Computed values

With ωB97X-D3(BJ), we obtain for the transition state of the gas-phase ligand metathesis of Nb(CH$_3$)$_3$Cl$_2$ with BH$_3$ yielding NbH(CH$_3$)$_2$Cl$_2$ and BH$_2$CH$_3$ (along the singlet reaction coordinate) a magnitude of the imaginary frequency of 109 cm-1 and a total Hirshfeld charge on the first reactant's atoms of 0.08 e.